Relaxed structures from a DFT study of N2O adsorbed on Ir(111) precovered with 1.9 (EtCp) per nm²

They can include metastable forms and reference structures, such as a clean host or a free molecule. Learned potentials proposed many of the starting structures, and made any amorphous part.

A slab (C21H27Ir150N2O), relaxed in rev-vdW-DF2 with the first 100 atoms held:
201
Lattice="13.643 0 0 -6.8215 11.8152 0 0 0 30" pbc="T T F"
Ir 1.364 0.788 6
Ir 4.093 0.788 6
Ir 6.821 0.788 6
Ir 9.55 0.788 6
Ir 12.279 0.788 6
Ir 0 3.151 6
Ir 2.729 3.151 6
Ir 5.457 3.151 6
Ir 8.186 3.151 6
Ir 10.914 3.151 6
Ir -1.364 5.514 6
Ir 1.364 5.514 6
Ir 4.093 5.514 6
Ir 6.822 5.514 6
Ir 9.55 5.514 6
Ir -2.729 7.877 6
Ir 0 7.877 6
Ir 2.729 7.877 6
Ir 5.457 7.877 6
Ir 8.186 7.877 6
Ir -4.093 10.24 6
Ir -1.364 10.24 6
Ir 1.364 10.24 6
Ir 4.093 10.24 6
Ir 6.822 10.24 6
Ir 0 0 8.228
Ir 2.729 0 8.228
Ir 5.457 0 8.228
Ir 8.186 0 8.228
Ir 10.914 0 8.228
Ir -1.364 2.363 8.228
Ir 1.364 2.363 8.228
Ir 4.093 2.363 8.228
Ir 6.822 2.363 8.228
Ir 9.55 2.363 8.228
Ir -2.729 4.726 8.228
Ir 0 4.726 8.228
Ir 2.729 4.726 8.228
Ir 5.457 4.726 8.228
Ir 8.186 4.726 8.228
Ir -4.093 7.089 8.228
Ir -1.364 7.089 8.228
Ir 1.364 7.089 8.228
Ir 4.093 7.089 8.228
Ir 6.821 7.089 8.228
Ir -5.457 9.452 8.228
Ir -2.729 9.452 8.228
Ir 0 9.452 8.228
Ir 2.729 9.452 8.228
Ir 5.457 9.452 8.228
Ir 0 1.575 10.456
Ir 2.729 1.575 10.456
Ir 5.457 1.575 10.456
Ir 8.186 1.575 10.456
Ir 10.914 1.575 10.456
Ir -1.364 3.938 10.456
Ir 1.364 3.938 10.456
Ir 4.093 3.938 10.456
Ir 6.822 3.938 10.456
Ir 9.55 3.938 10.456
Ir -2.729 6.301 10.456
Ir 0 6.301 10.456
Ir 2.729 6.301 10.456
Ir 5.457 6.301 10.456
Ir 8.186 6.301 10.456
Ir -4.093 8.665 10.456
Ir -1.364 8.665 10.456
Ir 1.364 8.665 10.456
Ir 4.093 8.665 10.456
Ir 6.821 8.665 10.456
Ir -5.457 11.027 10.456
Ir -2.729 11.027 10.456
Ir 0 11.027 10.456
Ir 2.729 11.027 10.456
Ir 5.457 11.027 10.456
Ir 1.364 0.788 12.684
Ir 4.093 0.788 12.684
Ir 6.821 0.788 12.684
Ir 9.55 0.788 12.684
Ir 12.279 0.788 12.684
Ir 0 3.151 12.684
Ir 2.729 3.151 12.684
Ir 5.457 3.151 12.684
Ir 8.186 3.151 12.684
Ir 10.914 3.151 12.684
Ir -1.364 5.514 12.684
Ir 1.364 5.514 12.684
Ir 4.093 5.514 12.684
Ir 6.822 5.514 12.684
Ir 9.55 5.514 12.684
Ir -2.729 7.877 12.684
Ir 0 7.877 12.684
Ir 2.729 7.877 12.684
Ir 5.457 7.877 12.684
Ir 8.186 7.877 12.684
Ir -4.093 10.24 12.684
Ir -1.364 10.24 12.684
Ir 1.364 10.24 12.684
Ir 4.093 10.24 12.684
Ir 6.822 10.24 12.684
Ir 2.732 0.009 14.905
Ir 5.461 0.021 14.921
Ir 8.19 0 14.9
Ir 10.918 0.004 14.913
Ir 1.368 2.36 14.906
Ir 4.097 2.363 14.916
Ir 6.808 2.353 14.909
Ir 9.566 2.359 14.913
Ir 12.269 2.357 14.912
Ir -2.72 4.735 14.898
Ir 0 4.737 14.904
Ir 2.739 4.723 14.901
Ir 5.444 4.711 14.9
Ir 8.187 4.723 14.893
Ir -4.075 7.078 14.909
Ir -1.36 7.085 14.916
Ir 1.347 7.075 14.917
Ir 4.091 7.088 14.888
Ir 6.821 7.091 14.892
Ir -2.72 9.448 14.903
Ir -0.004 9.448 14.903
Ir -5.454 9.456 14.891
Ir 2.73 9.463 14.901
Ir 5.46 9.477 14.913
Ir 6.809 11.811 14.901
Ir 0.023 1.586 17.048
Ir -1.358 3.929 17.044
Ir 1.353 3.946 17.045
Ir 6.85 3.96 17.047
Ir 8.169 1.585 17.051
Ir 9.526 3.949 17.064
Ir 2.749 6.313 17.065
Ir 5.461 6.323 17.07
Ir 8.165 6.295 17.074
Ir 4.099 8.632 17.051
Ir -4.123 8.68 17.054
Ir 1.386 8.679 17.055
Ir 6.836 8.656 17.072
Ir -5.451 11.009 17.071
Ir -2.738 11.002 17.058
Ir 0.011 11.025 17.07
Ir 2.711 1.553 17.162
Ir -1.358 8.686 17.158
Ir 2.717 11.011 17.151
Ir 5.474 1.55 17.324
Ir 10.905 1.602 17.258
Ir 4.084 3.969 17.252
Ir -2.761 6.299 17.262
Ir 0.032 6.31 17.302
Ir 5.472 10.995 17.322
C 3.235 1.878 19.2
C -1.365 8.068 19.2
C 3.217 11.33 19.195
C 12.367 0.04 19.337
C 10.208 0.999 19.255
C 11.609 1.321 19.304
C 5.555 2.45 19.329
C 3.38 3.365 19.254
C 4.774 3.716 19.298
C -2.142 5.802 19.302
C -0.654 5.787 19.317
C -0.177 7.148 19.323
C -2.565 7.177 19.265
C 4.638 1.338 19.352
C 4.605 10.762 19.35
H -0.009 11.231 19.54
H 9.425 1.652 19.645
H 2.583 4.006 19.636
H 4.229 8.663 19.617
H 6.76 8.834 19.556
H 12.016 2.235 19.739
H 5.162 4.644 19.723
H -2.721 4.983 19.729
H -3.52 7.531 19.659
H 1.386 8.572 19.697
H -2.519 11.059 19.695
H 6.553 2.419 19.767
H -0.101 4.955 19.76
H -1.372 8.953 19.849
H 2.443 10.896 19.844
H 6.542 11.8 19.78
H 2.471 1.43 19.85
H 1.881 6.888 19.882
C 1.051 7.587 20.081
C 4.762 9.484 20.142
C 4.839 0.087 20.177
C 6.18 9.049 20.475
C -0.54 11.513 20.472
O 7.957 6.104 20.646
N 8.547 3.859 20.745
N 8.257 4.957 20.708
H 6.842 0.523 20.939
H 6.725 9.822 21.039
H 4.309 0.268 21.134
H 6.169 8.129 21.076
H 4.199 9.644 21.084
H -0.501 10.654 21.158
C 0.781 7.675 21.59
H -0.041 8.37 21.814
H 0.507 6.689 21.997
H 1.677 8.027 22.123

A slab (C21H27Ir150N2O), relaxed in rev-vdW-DF2 with the first 100 atoms held:
201
Lattice="13.643 0 0 -6.8215 11.8152 0 0 0 30" pbc="T T F"
Ir 1.364 0.788 6
Ir 4.093 0.788 6
Ir 6.821 0.788 6
Ir 9.55 0.788 6
Ir 12.279 0.788 6
Ir 0 3.151 6
Ir 2.729 3.151 6
Ir 5.457 3.151 6
Ir 8.186 3.151 6
Ir 10.914 3.151 6
Ir -1.364 5.514 6
Ir 1.364 5.514 6
Ir 4.093 5.514 6
Ir 6.822 5.514 6
Ir 9.55 5.514 6
Ir -2.729 7.877 6
Ir 0 7.877 6
Ir 2.729 7.877 6
Ir 5.457 7.877 6
Ir 8.186 7.877 6
Ir -4.093 10.24 6
Ir -1.364 10.24 6
Ir 1.364 10.24 6
Ir 4.093 10.24 6
Ir 6.822 10.24 6
Ir 0 0 8.228
Ir 2.729 0 8.228
Ir 5.457 0 8.228
Ir 8.186 0 8.228
Ir 10.914 0 8.228
Ir -1.364 2.363 8.228
Ir 1.364 2.363 8.228
Ir 4.093 2.363 8.228
Ir 6.822 2.363 8.228
Ir 9.55 2.363 8.228
Ir -2.729 4.726 8.228
Ir 0 4.726 8.228
Ir 2.729 4.726 8.228
Ir 5.457 4.726 8.228
Ir 8.186 4.726 8.228
Ir -4.093 7.089 8.228
Ir -1.364 7.089 8.228
Ir 1.364 7.089 8.228
Ir 4.093 7.089 8.228
Ir 6.821 7.089 8.228
Ir -5.457 9.452 8.228
Ir -2.729 9.452 8.228
Ir 0 9.452 8.228
Ir 2.729 9.452 8.228
Ir 5.457 9.452 8.228
Ir 0 1.575 10.456
Ir 2.729 1.575 10.456
Ir 5.457 1.575 10.456
Ir 8.186 1.575 10.456
Ir 10.914 1.575 10.456
Ir -1.364 3.938 10.456
Ir 1.364 3.938 10.456
Ir 4.093 3.938 10.456
Ir 6.822 3.938 10.456
Ir 9.55 3.938 10.456
Ir -2.729 6.301 10.456
Ir 0 6.301 10.456
Ir 2.729 6.301 10.456
Ir 5.457 6.301 10.456
Ir 8.186 6.301 10.456
Ir -4.093 8.665 10.456
Ir -1.364 8.665 10.456
Ir 1.364 8.665 10.456
Ir 4.093 8.665 10.456
Ir 6.821 8.665 10.456
Ir -5.457 11.027 10.456
Ir -2.729 11.027 10.456
Ir 0 11.027 10.456
Ir 2.729 11.027 10.456
Ir 5.457 11.027 10.456
Ir 1.364 0.788 12.684
Ir 4.093 0.788 12.684
Ir 6.821 0.788 12.684
Ir 9.55 0.788 12.684
Ir 12.279 0.788 12.684
Ir 0 3.151 12.684
Ir 2.729 3.151 12.684
Ir 5.457 3.151 12.684
Ir 8.186 3.151 12.684
Ir 10.914 3.151 12.684
Ir -1.364 5.514 12.684
Ir 1.364 5.514 12.684
Ir 4.093 5.514 12.684
Ir 6.822 5.514 12.684
Ir 9.55 5.514 12.684
Ir -2.729 7.877 12.684
Ir 0 7.877 12.684
Ir 2.729 7.877 12.684
Ir 5.457 7.877 12.684
Ir 8.186 7.877 12.684
Ir -4.093 10.24 12.684
Ir -1.364 10.24 12.684
Ir 1.364 10.24 12.684
Ir 4.093 10.24 12.684
Ir 6.822 10.24 12.684
Ir -0.001 0.013 14.906
Ir 2.727 0.017 14.902
Ir 5.46 0.003 14.892
Ir -1.353 2.349 14.915
Ir 1.363 2.36 14.915
Ir 4.083 2.354 14.907
Ir 6.827 2.373 14.903
Ir 9.555 2.379 14.915
Ir 0.007 4.717 14.902
Ir 2.721 4.722 14.909
Ir 5.465 4.722 14.906
Ir 8.189 4.724 14.919
Ir 10.902 4.717 14.909
Ir -1.361 7.085 14.895
Ir 1.373 7.099 14.898
Ir 4.094 7.1 14.908
Ir 6.834 7.081 14.909
Ir 9.539 7.075 14.897
Ir 0.02 9.44 14.911
Ir 2.733 9.448 14.917
Ir 5.443 9.438 14.915
Ir -2.728 9.453 14.891
Ir 8.184 9.451 14.893
Ir 1.375 11.81 14.905
Ir 4.092 11.808 14.9
Ir -1.376 3.946 17.05
Ir -2.696 6.323 17.045
Ir 5.447 6.307 17.049
Ir -5.45 10.988 17.044
Ir 8.18 1.549 17.058
Ir 5.464 1.559 17.071
Ir 10.912 1.569 17.069
Ir 4.11 3.955 17.054
Ir -0.02 6.302 17.063
Ir 2.73 6.276 17.051
Ir -4.088 8.689 17.071
Ir -1.386 8.66 17.074
Ir 6.84 8.677 17.069
Ir -2.712 11.015 17.068
Ir -0.031 11.043 17.055
Ir 5.47 11.028 17.055
Ir 6.789 3.924 17.181
Ir 1.353 3.974 17.185
Ir 2.73 11.06 17.17
Ir -0.02 1.567 17.269
Ir 2.758 1.574 17.257
Ir 9.558 3.917 17.283
Ir 8.182 6.331 17.258
Ir 1.333 8.664 17.257
Ir 4.117 8.664 17.281
C 2.55 2.457 19.248
C 1.344 3.359 19.241
C 7.295 4.253 19.24
C 7.528 5.742 19.249
C 1.538 9.55 19.244
C 2.727 10.476 19.231
C 0.66 1.043 19.298
C 2.147 1.078 19.293
C 0.183 2.399 19.275
C 8.686 3.677 19.283
C 9.664 4.732 19.311
C 8.936 6.031 19.297
C 1.971 8.181 19.298
C 3.458 8.173 19.311
C 3.907 9.54 19.277
H 10.862 1.231 19.516
H 5.735 1.83 19.554
H -0.213 5.746 19.598
H 0.111 0.203 19.723
H 2.743 0.272 19.724
H -0.779 2.692 19.697
H 8.869 2.684 19.694
H 3.496 2.818 19.656
H 10.663 4.641 19.742
H 6.77 6.41 19.665
H 9.367 6.937 19.725
H 4.023 7.349 19.75
H 1.387 7.374 19.737
H 0.584 9.893 19.651
H 4.866 9.86 19.689
H 8.563 0.346 20.091
H 5.334 4.29 20.092
H 2.222 5.119 20.098
C 6.301 3.802 20.31
C 1.382 4.438 20.324
C 2.646 11.564 20.299
C 10.675 0.665 20.452
C 6.101 2.302 20.488
C 0.097 5.233 20.529
H 11.593 0.102 20.681
H 7.037 1.791 20.761
H -0.737 4.582 20.837
H 10.517 1.388 21.267
H 5.369 2.099 21.284
H 1.639 3.935 21.279
H 6.649 4.228 21.275
H 0.228 5.992 21.316
H 2.464 11.056 21.269
O 10.883 3.697 22.859
N 10.338 4.754 22.908
N 9.816 5.761 22.951

A slab (C21H27Ir150N2O), relaxed in rev-vdW-DF2 with the first 100 atoms held:
201
Lattice="13.643 0 0 -6.8215 11.8152 0 0 0 30" pbc="T T F"
Ir 1.364 0.788 6
Ir 4.093 0.788 6
Ir 6.821 0.788 6
Ir 9.55 0.788 6
Ir 12.279 0.788 6
Ir 0 3.151 6
Ir 2.729 3.151 6
Ir 5.457 3.151 6
Ir 8.186 3.151 6
Ir 10.914 3.151 6
Ir -1.364 5.514 6
Ir 1.364 5.514 6
Ir 4.093 5.514 6
Ir 6.822 5.514 6
Ir 9.55 5.514 6
Ir -2.729 7.877 6
Ir 0 7.877 6
Ir 2.729 7.877 6
Ir 5.457 7.877 6
Ir 8.186 7.877 6
Ir -4.093 10.24 6
Ir -1.364 10.24 6
Ir 1.364 10.24 6
Ir 4.093 10.24 6
Ir 6.822 10.24 6
Ir 0 0 8.228
Ir 2.729 0 8.228
Ir 5.457 0 8.228
Ir 8.186 0 8.228
Ir 10.914 0 8.228
Ir -1.364 2.363 8.228
Ir 1.364 2.363 8.228
Ir 4.093 2.363 8.228
Ir 6.822 2.363 8.228
Ir 9.55 2.363 8.228
Ir -2.729 4.726 8.228
Ir 0 4.726 8.228
Ir 2.729 4.726 8.228
Ir 5.457 4.726 8.228
Ir 8.186 4.726 8.228
Ir -4.093 7.089 8.228
Ir -1.364 7.089 8.228
Ir 1.364 7.089 8.228
Ir 4.093 7.089 8.228
Ir 6.821 7.089 8.228
Ir -5.457 9.452 8.228
Ir -2.729 9.452 8.228
Ir 0 9.452 8.228
Ir 2.729 9.452 8.228
Ir 5.457 9.452 8.228
Ir 0 1.575 10.456
Ir 2.729 1.575 10.456
Ir 5.457 1.575 10.456
Ir 8.186 1.575 10.456
Ir 10.914 1.575 10.456
Ir -1.364 3.938 10.456
Ir 1.364 3.938 10.456
Ir 4.093 3.938 10.456
Ir 6.822 3.938 10.456
Ir 9.55 3.938 10.456
Ir -2.729 6.301 10.456
Ir 0 6.301 10.456
Ir 2.729 6.301 10.456
Ir 5.457 6.301 10.456
Ir 8.186 6.301 10.456
Ir -4.093 8.665 10.456
Ir -1.364 8.665 10.456
Ir 1.364 8.665 10.456
Ir 4.093 8.665 10.456
Ir 6.821 8.665 10.456
Ir -5.457 11.027 10.456
Ir -2.729 11.027 10.456
Ir 0 11.027 10.456
Ir 2.729 11.027 10.456
Ir 5.457 11.027 10.456
Ir 1.364 0.788 12.684
Ir 4.093 0.788 12.684
Ir 6.821 0.788 12.684
Ir 9.55 0.788 12.684
Ir 12.279 0.788 12.684
Ir 0 3.151 12.684
Ir 2.729 3.151 12.684
Ir 5.457 3.151 12.684
Ir 8.186 3.151 12.684
Ir 10.914 3.151 12.684
Ir -1.364 5.514 12.684
Ir 1.364 5.514 12.684
Ir 4.093 5.514 12.684
Ir 6.822 5.514 12.684
Ir 9.55 5.514 12.684
Ir -2.729 7.877 12.684
Ir 0 7.877 12.684
Ir 2.729 7.877 12.684
Ir 5.457 7.877 12.684
Ir 8.186 7.877 12.684
Ir -4.093 10.24 12.684
Ir -1.364 10.24 12.684
Ir 1.364 10.24 12.684
Ir 4.093 10.24 12.684
Ir 6.822 10.24 12.684
Ir 0 0.009 14.904
Ir 2.731 0.025 14.915
Ir 5.46 0.002 14.889
Ir -1.36 2.362 14.901
Ir 1.366 2.366 14.918
Ir 4.081 2.358 14.898
Ir 6.825 2.369 14.902
Ir 9.558 2.379 14.919
Ir 0.016 4.723 14.916
Ir 2.72 4.72 14.908
Ir 5.461 4.725 14.904
Ir 8.19 4.726 14.915
Ir 10.901 4.717 14.91
Ir -1.363 7.087 14.893
Ir 1.372 7.098 14.898
Ir 4.093 7.101 14.908
Ir 6.833 7.086 14.905
Ir 9.532 7.072 14.907
Ir 0.02 9.44 14.91
Ir 2.734 9.448 14.917
Ir 5.444 9.44 14.918
Ir -2.728 9.452 14.893
Ir 8.185 9.452 14.89
Ir 1.374 11.811 14.903
Ir 4.09 11.81 14.904
Ir 4.115 3.95 17.044
Ir -2.698 6.324 17.048
Ir 2.732 6.289 17.044
Ir 5.448 6.308 17.048
Ir 8.181 1.547 17.056
Ir 5.464 1.553 17.068
Ir 10.927 1.572 17.075
Ir -1.379 3.947 17.053
Ir 6.798 3.909 17.136
Ir -0.023 6.314 17.068
Ir -4.086 8.681 17.069
Ir -1.383 8.659 17.077
Ir 6.84 8.676 17.072
Ir -5.45 10.996 17.055
Ir -2.714 11.016 17.071
Ir -0.029 11.044 17.054
Ir 5.484 11.04 17.066
Ir -0.013 1.556 17.16
Ir 2.73 11.056 17.154
Ir 2.748 1.545 17.32
Ir 9.571 3.934 17.285
Ir 1.352 3.965 17.259
Ir 8.175 6.334 17.297
Ir 1.334 8.663 17.268
Ir 4.12 8.667 17.28
C 0.51 1.878 19.201
C 7.304 4.139 19.181
C 2.725 10.486 19.213
C 2.837 2.421 19.331
C 0.672 3.364 19.257
C 8.714 3.643 19.271
C 2.071 3.696 19.301
C 9.61 4.768 19.324
C 7.419 5.621 19.271
C 1.978 8.189 19.31
C 3.468 8.189 19.314
C 1.54 9.557 19.256
C 3.909 9.558 19.265
C 1.904 1.32 19.352
C 8.798 6.029 19.381
H -0.117 4.011 19.645
H 6.591 6.225 19.644
H -5.232 11.026 19.604
H -2.692 11.341 19.573
H 8.951 2.663 19.687
H 2.475 4.613 19.733
H -3.572 7.741 19.714
H 0.583 9.899 19.659
H 4.865 9.898 19.673
H -0.261 1.437 19.848
H 3.836 2.372 19.768
H 6.551 3.65 19.813
H 10.607 4.732 19.768
H 1.399 7.377 19.753
H 4.039 7.373 19.759
H 7.654 8.586 19.785
H 8.618 0.421 20.023
H 10.387 0.488 20.001
C 2.088 0.045 20.141
C 9.268 7.191 20.236
C 2.707 11.639 20.208
C -3.302 11.476 20.487
C 8.162 8.152 20.665
H -3.278 10.524 21.039
H 1.508 0.178 21.077
H 4.01 0.427 21.107
H 9.736 6.752 21.139
H 7.407 7.648 21.288
H -5.063 8.981 21.253
C 2.739 11.163 21.666
H 1.893 10.492 21.884
H 3.664 10.609 21.888
H 9.506 0.201 22.359
O 6.09 0.22 23.861
N -0.14 9.788 23.936
N -0.433 10.885 23.901

A slab (C21H27Ir150), relaxed in rev-vdW-DF2 with the first 100 atoms held:
198
Lattice="13.643 0 0 -6.8215 11.8152 0 0 0 30" pbc="T T F"
Ir 1.364 0.788 6
Ir 4.093 0.788 6
Ir 6.821 0.788 6
Ir 9.55 0.788 6
Ir 12.279 0.788 6
Ir 0 3.151 6
Ir 2.729 3.151 6
Ir 5.457 3.151 6
Ir 8.186 3.151 6
Ir 10.914 3.151 6
Ir -1.364 5.514 6
Ir 1.364 5.514 6
Ir 4.093 5.514 6
Ir 6.822 5.514 6
Ir 9.55 5.514 6
Ir -2.729 7.877 6
Ir 0 7.877 6
Ir 2.729 7.877 6
Ir 5.457 7.877 6
Ir 8.186 7.877 6
Ir -4.093 10.24 6
Ir -1.364 10.24 6
Ir 1.364 10.24 6
Ir 4.093 10.24 6
Ir 6.822 10.24 6
Ir 0 0 8.228
Ir 2.729 0 8.228
Ir 5.457 0 8.228
Ir 8.186 0 8.228
Ir 10.914 0 8.228
Ir -1.364 2.363 8.228
Ir 1.364 2.363 8.228
Ir 4.093 2.363 8.228
Ir 6.822 2.363 8.228
Ir 9.55 2.363 8.228
Ir -2.729 4.726 8.228
Ir 0 4.726 8.228
Ir 2.729 4.726 8.228
Ir 5.457 4.726 8.228
Ir 8.186 4.726 8.228
Ir -4.093 7.089 8.228
Ir -1.364 7.089 8.228
Ir 1.364 7.089 8.228
Ir 4.093 7.089 8.228
Ir 6.821 7.089 8.228
Ir -5.457 9.452 8.228
Ir -2.729 9.452 8.228
Ir 0 9.452 8.228
Ir 2.729 9.452 8.228
Ir 5.457 9.452 8.228
Ir 0 1.575 10.456
Ir 2.729 1.575 10.456
Ir 5.457 1.575 10.456
Ir 8.186 1.575 10.456
Ir 10.914 1.575 10.456
Ir -1.364 3.938 10.456
Ir 1.364 3.938 10.456
Ir 4.093 3.938 10.456
Ir 6.822 3.938 10.456
Ir 9.55 3.938 10.456
Ir -2.729 6.301 10.456
Ir 0 6.301 10.456
Ir 2.729 6.301 10.456
Ir 5.457 6.301 10.456
Ir 8.186 6.301 10.456
Ir -4.093 8.665 10.456
Ir -1.364 8.665 10.456
Ir 1.364 8.665 10.456
Ir 4.093 8.665 10.456
Ir 6.821 8.665 10.456
Ir -5.457 11.027 10.456
Ir -2.729 11.027 10.456
Ir 0 11.027 10.456
Ir 2.729 11.027 10.456
Ir 5.457 11.027 10.456
Ir 1.364 0.788 12.684
Ir 4.093 0.788 12.684
Ir 6.821 0.788 12.684
Ir 9.55 0.788 12.684
Ir 12.279 0.788 12.684
Ir 0 3.151 12.684
Ir 2.729 3.151 12.684
Ir 5.457 3.151 12.684
Ir 8.186 3.151 12.684
Ir 10.914 3.151 12.684
Ir -1.364 5.514 12.684
Ir 1.364 5.514 12.684
Ir 4.093 5.514 12.684
Ir 6.822 5.514 12.684
Ir 9.55 5.514 12.684
Ir -2.729 7.877 12.684
Ir 0 7.877 12.684
Ir 2.729 7.877 12.684
Ir 5.457 7.877 12.684
Ir 8.186 7.877 12.684
Ir -4.093 10.24 12.684
Ir -1.364 10.24 12.684
Ir 1.364 10.24 12.684
Ir 4.093 10.24 12.684
Ir 6.822 10.24 12.684
Ir -0.001 0.014 14.908
Ir 2.727 0.018 14.903
Ir 5.46 0.003 14.892
Ir -1.355 2.351 14.914
Ir 1.363 2.359 14.91
Ir 4.083 2.353 14.907
Ir 6.827 2.372 14.903
Ir 9.555 2.379 14.915
Ir 0.008 4.718 14.903
Ir 2.724 4.723 14.905
Ir 5.465 4.723 14.905
Ir 8.19 4.724 14.918
Ir 10.902 4.716 14.909
Ir -1.362 7.085 14.894
Ir 1.373 7.099 14.899
Ir 4.094 7.101 14.906
Ir 6.834 7.081 14.909
Ir 9.539 7.075 14.899
Ir 0.019 9.44 14.91
Ir 2.733 9.448 14.917
Ir 5.442 9.438 14.917
Ir -2.728 9.452 14.892
Ir 8.183 9.452 14.893
Ir 1.375 11.81 14.905
Ir 4.093 11.808 14.901
Ir -2.695 6.323 17.046
Ir 2.731 6.276 17.048
Ir 5.446 6.307 17.049
Ir -5.45 10.989 17.046
Ir 8.18 1.548 17.058
Ir 5.463 1.558 17.071
Ir 10.911 1.569 17.069
Ir -1.375 3.95 17.052
Ir 4.111 3.955 17.052
Ir -0.02 6.3 17.066
Ir -4.089 8.69 17.072
Ir -1.386 8.659 17.074
Ir 6.839 8.677 17.07
Ir -2.713 11.014 17.069
Ir -0.032 11.043 17.054
Ir 5.471 11.028 17.056
Ir 6.789 3.924 17.177
Ir 1.362 3.967 17.16
Ir 2.73 11.059 17.17
Ir -0.021 1.57 17.268
Ir 2.756 1.569 17.262
Ir 9.557 3.917 17.282
Ir 8.181 6.33 17.256
Ir 1.331 8.662 17.254
Ir 4.115 8.664 17.285
C 1.368 3.385 19.215
C 7.287 4.252 19.236
C 7.523 5.741 19.247
C 1.528 9.553 19.241
C 2.72 10.474 19.232
C 0.637 1.085 19.304
C 2.126 1.092 19.302
C 0.188 2.451 19.261
C 2.556 2.463 19.253
C 8.677 3.675 19.281
C 9.658 4.727 19.311
C 8.931 6.027 19.296
C 1.952 8.182 19.298
C 3.441 8.168 19.313
C 3.896 9.532 19.281
H 10.884 1.206 19.52
H 5.74 1.824 19.552
H 0.573 9.901 19.643
H 0.072 0.262 19.742
H 2.705 0.276 19.737
H 8.859 2.681 19.691
H -0.766 2.783 19.678
H 3.51 2.807 19.657
H 6.765 6.411 19.661
H 9.364 6.933 19.721
H 1.363 7.376 19.735
H 4.855 9.847 19.698
H 10.652 4.635 19.752
H 4.001 7.341 19.752
H 0.49 5.17 20.02
H 2.259 5.161 20.015
H 8.563 0.355 20.077
H 5.321 4.287 20.074
C 1.372 4.534 20.212
C 6.288 3.803 20.302
C 2.638 11.565 20.297
C 10.674 0.655 20.459
C 6.093 2.303 20.486
H 11.58 0.086 20.716
H 7.027 1.799 20.775
H 10.506 1.392 21.261
H 5.352 2.101 21.275
H 6.627 4.234 21.268
H 2.441 11.062 21.267
C 1.377 4.057 21.671
H 0.487 3.449 21.897
H 2.264 3.442 21.888
H 1.383 4.913 22.363
